Simulation summary

With vdW-DF-cx, we obtain for SrTiSn3 (P63/mmc) a density of electronic states g(E) within roughly 0.2 eV on either side of the Fermi level of 0.655 states/eV per atom.

Calculations on the (110) surface of PtAuAg2 (Pmm2) (6.9 Å film) with r²SCAN yield a density of electronic states g(E) within roughly 0.2 eV on either side of the Fermi level of 0.339 states/eV per atom.